Q: What does r2SCAN+rVV10 give for a single Ru adatom on a (1×1) Ir bilayer on Ru(0001) (remark: not checked against measurements; the program warned about an electronic state; functionals disagree on its spin; the added element's arrangement is assumed)?
A: The lowest hopping diffusion barrier is 0.304 eV.

Q: What does DFT-r2SCAN give for silicon at the Σ11 (113)[1-10] symmetric tilt boundary of body-centered cubic Mo (Mo substitutional site, 2.0 Å off the boundary plane, 1 solute/0.99 nm²) (remark: this method missed its lab check)?
A: The ΔE<sub>seg</sub> (bulk Mo substitutional reference, negative = exothermic segregation) is -0.34 eV.

Task: estimate the PBEsol ΔSCF on r2SCAN geometries result for a germanium–fluorine defect pair (Ge<sub>Zr</sub>–F<sub>O</sub>) in monoclinic zirconium oxide (space group P2<sub>1</sub>/c, No. 14) (charge -1, on the O site with 3 Zr at 2.05 to 2.16 Å, atom: Zr with 6 O at 2.05 to 2.25 Å and 1 F at 2.21 Å, 2.2 Å from the defect) (remark: such values missed their lab check, which had only other elements).
Answer: Zr 3d core-level shift (CLS) referenced to the ideal bulk crystal -0.11 eV

Task: estimate the r2SCAN+rVV10//rev-vdW-DF2 result for the reaction TaCp(CO)* → Ta(CO)* + (Cp)* on Si-terminated TaSi2(10-12) (remark: the same calculation in rev-vdW-DF2 missed its lab check; the surface itself rearranges; the barrier may be too low, as DFT didn't follow the whole path; a much lower path may exist; DFT didn't follow the whole path).
Answer: forward activation barrier from the adsorbed reactant 3.74 eV

Q: What does r2SCAN+rVV10 give for AlMe3 adsorbed on bare β-Si3N4(0001) (undissociated, 0.67 molecules/nm²) (remark: the surface is metastable, as it has a lower form; at best metastable, as a reacted form is lower in r2SCAN+rVV10)?
A: The Bader net charge on the adsorbed molecule or its fragments is 0.11 e and the vacuum level shift upon adsorption is -1.10 eV.

Task: estimate the harmonic transition-state theory on r2SCAN+rVV10//rev-vdW-DF2 result for the reaction Ti(N(CH3)2)2(NH3)* → Ti(N(CH3)2)2* + NH3* on N/Ti-terminated TiN(100) (remark: the same calculation in rev-vdW-DF2 missed its lab check on barriers).
Answer: log10(k<sub>f</sub>/s⁻¹) at 200 °C 7.3, log10(k<sub>f</sub>/s⁻¹) at 300 °C 8.3, log10(k<sub>f</sub>/s⁻¹) at 400 °C 8.9 and log10 k<sub>b</sub> (s⁻¹ per site, unit coverages) at 300 °C 7.6

Task: estimate the DFT-r2SCAN result for monolayer SnTe (SnS type) (under +2% uniaxial strain along the armchair direction, zigzag lattice constant fixed, relaxed from a polar initial structure) (remark: not checked against measurements).
Answer: VBM energy with the top-side vacuum level set to zero -4.387 eV and conduction band minimum relative to the top vacuum level -3.271 eV

Q: What does scalar-relativistic LDA give for an isolated pair of neutral P and K atoms (lowest electronic state found, classical scattering by the repulsive part of the potential, by centre-of-mass energy) (remark: not checked against measurements)?
A: The momentum-transfer cross section at 100 eV is 3.33 Å², the momentum-transfer cross section at 300 eV is 1.89 Å², the momentum-transfer cross section at 1000 eV is 0.809 Å² and the momentum-transfer cross section at 3000 eV is 0.349 Å².

Task: estimate the DFT-PBEsol result for amorphous Co80Si20 (melt-quenched, begun with parallel moments) (remark: a learned potential made the glass).
Answer: typical Si–Si nearest-neighbor distance 2.83 Å, typical nearest-neighbour distance from Si to Co 2.24 Å and typical Co–Co nearest-neighbor distance 2.32 Å

Q: What does ωB97M-V//ωB97X-D3(BJ) give for the unimolecular decomposition of the free GaCl(OH<sub>2</sub>) cation to Cl + Ga(OH<sub>2</sub>)⁺ (remark: not checked against measurements)?
A: The E<sub>diss</sub> at 0 K is 1.27 eV.

Task: estimate the DFT-r2SCAN result for oxygen vacancy in amorphous indium–gallium oxide (In:Ga atomic ratio 2:1) (simulation cell of 180 atoms, sample ID 8) (remark: a learned potential made the glass; not checked against measurements; the RPA puts such levels lower in energy; the neutral vacancy may ionise in a larger cell).
Answer: E<sub>CBM</sub> − ε(+2/0), each charge state in its own ground-state site -0.62 eV

Q: What does ωB97M-V//ωB97X-D3(BJ) give for gaseous SnH2(NHMe2) (name: (dimethylamine)dihydridotin)?
A: The E(cation, optimized) − E(cation, neutral geometry) is -0.54 eV.

Task: estimate the HSE06 on r2SCAN geometries result for an O atom (bonded to 2 In, 1 Ga and 1 Zn; 3.81 Å from the defect) at an O vacancy holding one H (charge -1; as H on metal; the missing O was bonded to 3 In and 1 Ga; nearest metals Zn at 1.4 Å, In at 1.8 Å, In at 2.3 Å, Ga at 3.0 Å and Ga at 3.5 Å) in low-density amorphous InGaZnO<sub>4</sub> (5.53 g/cm³) (remark: such values missed their lab check; a learned potential made the glass; metals trap two of the electrons, and in HSE06 such forms are almost never as stable as charge +1; includes a lasting rearrangement of the glass).
Answer: ¹⁷O C_Q -1.96 MHz

Q: What does DFT-r2SCAN give for an O atom (bonded to 3 In; 2.89 Å from the defect) at interstitial H (charge +1; as a hydroxyl; nearest metals Ga at 2.4 Å, In at 2.5 Å, Zn at 2.8 Å, Ga at 2.9 Å and In at 3.4 Å) in amorphous In-Ga-Zn-O (In:Ga:Zn = 2:2:1) (remark: such values missed their lab check; a learned potential made the glass)?
A: The ¹⁷O C_Q is 4.37 MHz and the quadrupolar asymmetry parameter η<sub>Q</sub> is 0.37.

Q: What does scalar-relativistic r2SCAN give for a two-atom system of uncharged O and Mo in free space (lowest-energy spin-unrestricted solution found)?
A: The mean-square total spin ⟨S²⟩ at a distance of 0.45 Å is 0.00, the mean-square total spin ⟨S²⟩ at a distance of 0.5 Å is 0.00, the mean-square total spin ⟨S²⟩ at a distance of 0.6 Å is 0.00, the mean-square total spin ⟨S²⟩ at a distance of 0.7 Å is 0.00, the mean-square total spin ⟨S²⟩ at a distance of 0.8 Å is 2.00 and the mean-square total spin ⟨S²⟩ at a distance of 0.9 Å is 2.00.

Q: What does DD-PBE0 on HSE06 geometries give for Si on Hf's site next to interstitial N in monoclinic HfO2 (space group P21/c) (charge 0, spin 1/2, about C1 symmetry) (remark: this charge is never the stable one)?
A: The integrated spin density summed over all Hf sites is 0.02 electrons, the integrated spin density summed over all N sites is 0.71 electrons, the integrated spin density summed over all O sites is 0.26 electrons and the integrated spin density summed over all Si sites is 0.00 electrons.

Q: What does RPBE + a wind-force scattering model give for the impurity-diffusion jump of one zirconium atom into a neighboring gold vacancy in cubic gold (space group Fm-3m, No. 225) (jump distance 2.92 Å, fractional displacement (0, 0.5, 0.5)) (remark: the same calculation in r2SCAN missed its lab check; may depend on the cell's size)?
A: The electromigration wind-force coefficient K, Z*<sub>wind</sub> × ρ, with j parallel to the jump vector (negative = force in the direction of electron flow) is -362 μΩ-cm.

Q: What does a collision-limit estimate on ωB97M(2)//PBE0-D3(BJ) give for the gas-phase reaction AuCl(vtms) → AuCl + SiMe3(vinyl) (vtms: vinyltrimethylsilane) (remark: not checked against measurements)?
A: The upper-limit estimate of log10(k<sub>∞</sub> / s⁻¹) at T = 200 °C is -5.9, the upper-limit estimate of log10(k<sub>∞</sub> / s⁻¹) at T = 300 °C is -1.6 and the upper-limit estimate of log10(k<sub>∞</sub> / s⁻¹) at T = 400 °C is 1.3.

Task: estimate the ωB97M-V//ωB97X-D3(BJ) result for the gas-phase dissociative ionization e⁻ + Hf(EtCp)(NMe2) → Hf(EtCp)⁺ + NMe2 + 2 e⁻ (remark: not checked against measurements; spin-contaminated; a ground state's spin is unsure).
Answer: 0 K thermochemical threshold energy 9.70 eV

Task: estimate the ωB97X-D3(BJ) result for gaseous SiF2I⁻ (singlet, anion of: difluoroiodosilyl radical).
Answer: zero-point energy correction 0.150 eV

Task: estimate the r2SCAN+rVV10 result for the etch step (*O)2SiF2 + H2O(g) → (*O)SiF2(OH) + *OH (H2O breaking the Si-O back bond) on (0001) face of alpha-quartz SiO<sub>2</sub> bearing 9.7 fluorine atoms per square nanometer (cell area 1.44 nm²).
Answer: ΔE<sub>ZPE</sub>, adsorbed reactant to TS -0.06 eV, zero-point vibrational energy (ZPVE) contribution to the transition state energy relative to isolated reactants 0.01 eV, zero-point energy term in the adsorption energy of the pre-reaction complex 0.07 eV and vibrational zero-point correction to the product energy with respect to the infinitely separated reactants 0.09 eV

Task: estimate the scalar-relativistic r2SCAN result for a two-atom system of uncharged Be and Co in free space (lowest-energy spin-unrestricted solution found).
Answer: net number of unpaired spins at a separation of 1.4 Å 1

Task: estimate the rev-vdW-DF2//r2SCAN+rVV10 result for the removal of one surface atom as GaF3(g) on initially bare GaN(10-10), after adsorbing 12.2 F per nm² (0.99 nm² cell) (remark: not checked against measurements; a rebuilt layer, which a real surface needn't reach; an upper bound).
Answer: removal energy at the easiest site found, with any ligands taken from the surface 3.08 eV

Q: What does DFT-r2SCAN give for the exchange of a host Ni atom with a neighboring Ni vacancy in orthorhombic dinickel silicide (space group Pnma, No. 62) (Ni(4c) → Ni(4c), d = 2.56 Å, jump vector (-0.13, 0, -0.35) in units of a, b, c, nearest neighbor Si at 2.32 Å from the initial site and 2.29 Å from the final site) (remark: not checked against measurements)?
A: The saddle-point energy relative to the initial state is 1.14 eV and the reverse migration barrier is 1.13 eV.

Task: estimate the RPBE//rev-vdW-DF2 result for CH<sub>3</sub>C* → CH<sub>3</sub>* + C* on Ir(111).
Answer: forward activation barrier from the adsorbed reactant 1.92 eV

Task: estimate the PW6B95-D3(BJ)//ωB97X-D3(BJ) result for the gas-phase reaction HfCp2Cl2 + Si(NH2)3 → HfCp2Cl + SiCl(NH2)3 (second reactant: a molecular model of a K centre, which is a threefold Si with an unpaired electron; surface modeled: silicon nitride) (remark: not checked against measurements; strong spin-orbit coupling is left out).
Answer: H(products) − H(reactants) at 298 K -39.1 kJ/mol

Q: What does transition-state theory on HSE06-D3(BJ)//r2SCAN+rVV10 give for the reaction O-H* + Ti(OiPr)4 → O-Ti(OiPr)3* + iPrOH (first ligand exchange) on Ge(100)-(2×1) with OH-Ge-Ge-H dimers, all oriented the same way along the row (1.28 nm² supercell) (remark: r2SCAN+rVV10 missed its lab check on barriers; crowded by its periodic images; the products lie above the transition state)?
A: The log₁₀ of the first-order rate constant for reaction from the adsorbed state, in s⁻¹, at 100 °C is 9.2, the log₁₀ of the first-order rate constant for reaction from the adsorbed state, in s⁻¹, at 200 °C is 10.0, the log₁₀ of the first-order rate constant for reaction from the adsorbed state, in s⁻¹, at 300 °C is 10.4 and the log₁₀ of the first-order rate constant for reaction from the adsorbed state, in s⁻¹, at 400 °C is 10.8.

Q: What does harmonic transition-state theory on rev-vdW-DF2 give for CH<sub>2</sub>CHCH* → CHCHCH* + H* on Hf/N-terminated HfN(100) (remark: this method missed its lab check on barriers; the program warned about an electronic state)?
A: The log10(k<sub>f</sub>/s⁻¹) at 200 °C is 3.6, the log10(k<sub>f</sub>/s⁻¹) at 300 °C is 5.2, the log10(k<sub>f</sub>/s⁻¹) at 400 °C is 6.3 and the log10 k<sub>b</sub> (s⁻¹ per site, unit coverages) at 300 °C is 6.4.

Q: What does optB88-vdW//rev-vdW-DF2 give for H loss from adsorbed PH<sub>3</sub> to give PH<sub>2</sub>* and H* on β-Mo<sub>2</sub>N(001) with Mo/N termination (remark: not checked against measurements)?
A: The reaction energy relative to isolated adsorbed species, without coadsorbate interactions is -0.83 eV.

Task: estimate the r2SCAN+rVV10 result for tetragonal P42/nmc Hf<sub>0.5</sub>Zr<sub>0.5</sub>O<sub>2</sub> co-doped with V on 12.5% of cation sites and N on 6.25% of anion sites (no applied stress, one SQS realization with cell contents Hf<sub>14</sub>Zr<sub>14</sub>V<sub>4</sub>O<sub>60</sub>N<sub>4</sub>) (remark: the tetragonal cell is distorted, and is tetragonal only on average).
Answer: mean q<sub>B</sub>(V) 2.20 e, mean q<sub>B</sub>(Hf) 2.73 e, mean q<sub>B</sub>(Zr) 2.69 e, mean q<sub>B</sub>(O) -1.33 e and mean q<sub>B</sub>(N) -1.24 e

Q: What does r2SCAN+rVV10//rev-vdW-DF2 give for the dissociation of adsorbed MoF into adsorbed Mo and F on Si-terminated Mo<sub>3</sub>Si(110) (remark: this method puts whole depositions too far uphill)?
A: The reaction energy relative to isolated adsorbed species, without coadsorbate interactions is 0.50 eV.

Task: estimate the LC-ωPBE-D3(BJ)/SMD//B3LYP-D4 result for the aqueous cleavage of the Si-Si bond of Si(SiH3)2(OH)-SiH3 (a cluster model of silicon) by HCl (3 further explicit waters, etchant at 1 mol/L, its parts already together, direct path with no adduct) (remark: this method missed its lab check).
Answer: largest free energy barrier at 25 °C measured from the reactants or any preceding minimum 131.8 kJ/mol and common logarithm of the transition-state theory (TST) rate per bond per second with 1 molar pre-associated etchant at 25 °C -10.3